1. amorphous mixed oxide of indium, gallium and zinc in the atomic proportions 1:2:1, O atom (bonded to 1 Ga and 2 Zn; 2.74 Å from the defect) at interstitial H (charge -1; as H on metal; nearest metals Ga at 1.6 Å, In at 2.1 Å, Zn at 2.9 Å, Zn at 3.4 Å and Zn at 3.4 Å): DFT-r2SCAN (remark: such values missed their lab check; a learned potential made the glass; usually not the lowest form at this charge; includes a lasting rearrangement of the glass) ¹⁷O quadrupolar coupling constant C_Q 6.02 MHz, EFG tensor asymmetry 0.32
2. the reaction Rh(acac)(cod)* → Rh(CH3C(O)CHC(CH2)O)(cod)* + H* on Rh(211) precovered with 5.6 CH3 per nm², 1.78 nm² cell, acac: acetylacetonate, cod: 1,5-cyclooctadiene: rev-vdW-DF2 C-H bond length in the transition state (breaking bond) 1.45 Å, abs(ν_imag) at the TS, rigid slab 588 1/cm, net atomic Bader charges summed over the adsorbate in the transition state -0.16 e, E_ZPE(TS) − E_ZPE(IS) -0.14 eV
3. cyclo[CH(SiI)CHCHCHCH](ads) → Cp(ads) + SiI(ads) on tetragonal MoSi2(110) with Mo/Si termination: RPBE//rev-vdW-DF2 (remark: not checked against measurements) ΔrE for separately adsorbed species 0.15 eV
4. a-In2O3:F_i, mean over sites: HISS (remark: a learned potential made the glass; not checked against measurements; a lower hop is often missed; one hop doesn't show how mobile it is) minimum single-hop activation energy for F migration, q = -1 1.05 eV